Computed values

## SrCaCu4Al6 (P6/mmm)
SCAN results
remark: doubtful: it includes the strain energy of another functional's geometry
ΔE_f: -0.36 eV atom⁻¹

## FeNi3B2 (C2)
AM05 results
remark: doubtful: it includes the strain energy of another functional's geometry
ΔE_f: -0.35 eV atom⁻¹

## Ir2CoAl4 (R-3m)
r2SCAN+rVV10 results
ΔE_f: -0.76 eV atom⁻¹

## Rh5Pt2 (I4/mmm)
SevenNet-0 (machine-learned potential) results
ΔE_f: 0.01 eV atom⁻¹